We ran r²SCAN+rVV10 on the (10-10) surface of Y-Ni-Sn compound YNiSn (P-62m) (thickness t = 6.2 Å) and found that its work function is 3.38 eV. We ran DFT (r2SCAN) on the V<sub>La</sub><sup>0</sup> defect (next to 2 N) in La<sub>4</sub>NP<sub>2</sub>Bi (Cmcm) (cell size N<sub>atoms</sub> = 32) and found that its density of electronic states g(E) within roughly 0.4 eV on either side of the Fermi level is 0.196 states/eV per atom.